Simulation summary

| formula | symmetry | system | functional | specific surface energy [J/m^2] |
|---|---|---|---|---|
| CaY4ReIr2AlH24 | R3m | (11-20) surface | r²SCAN | 0.70 |